Computed values

Crystal, Space group, Method, Mean distance between the cadmium site and the 8 closest atoms [Å]
AgCdBi, C2/m, r2SCAN, 2.965